DFT results

Calculations on FeCl2 (Fm-3m, No. 225) with DFT (PBEsol) (remark: not the ground state; doubtful: it includes the strain energy of another functional's geometry) yield a formation enthalpy of -0.4 eV atom⁻¹. In experiments on FeCl2 (lawrencite, R-3m), the formation enthalpy is -341.8 kJ/mol (298 K). Calculations on Sb2TeSe (P3m1) with DFT-LDA yield a formation enthalpy of -0.2 eV atom⁻¹.